According to r2SCAN+rVV10, La12Ni6Pb [Im-3] has an E_f of -0.30 eV atom⁻¹.
At the r2SCAN level, DyTiSi [P4/nmm] shows a theoretical density of 6.43 g/cm^3, a decomposition energy (negative if stable) of -34 meV per atom and a N(EF) of 0.41 per eV per atom.
According to r2SCAN, Pr2Ni2Sn [Immm] has an E_f of -0.49 eV atom⁻¹.
At the r2SCAN level, PrTiGe [P4/nmm] shows an E_f of -0.73 eV atom⁻¹.
At the B3LYP level, CaCu7P8N16 [I-4] shows a volume of 10.3 Å³/atom.
At the PBEsol level, Sc2RuSi2 [C2/m] shows a magnetic moment per atom of 0.00 μB/atom.
At the HSE06 level, Sr2Al(CO3)F5 [P21/c] shows an E_f of -3.29 eV atom⁻¹.
According to r2SCAN, a (11-20)-oriented surface of BaGaSiH [P3m1] has a valence band maximum below the vacuum level of 3.59 eV.
At the r2SCAN level, Y3CuGe3 [C2/m] shows a shear modulus μ of 60 GPa and a Young's modulus of 146 GPa.
According to r2SCAN, a neutral V_Ta center in MnTaO4 [I41md] (μ_Ta at the Ta-rich limit) has a formation enthalpy of 10.77 eV.
At the r2SCANh level, CdAlSbTe [R3m] shows a computed bandgap energy of 1.93 eV.
At the r2SCAN level, a (110)-oriented surface of Na3AsSe3 [P213] shows a γ_surf of 0.30 J m⁻².
According to r2SCAN+rVV10, ZrCd7Zn8Sn16Sb32 [P-4] has a compression modulus of 47 GPa.
According to r2SCAN, Pd12InBi3 [P4/mmm] has a theoretical density of 12.38 g/cm^3, a decomposition energy (negative if stable) of 10 meV per atom, a cohesive energy Ec of 3.94 eV atom⁻¹ and a N(EF) of 0.48 per eV per atom.
At the r2SCAN level, a (311)-oriented surface of Ti2CuSi2 [C2/m] shows a γ_surf of 1.95 J m⁻².
At the r2SCAN level, Hf2OsRh [Fm-3m] shows a shear modulus μ of 59 GPa and a Young's modulus of 162 GPa.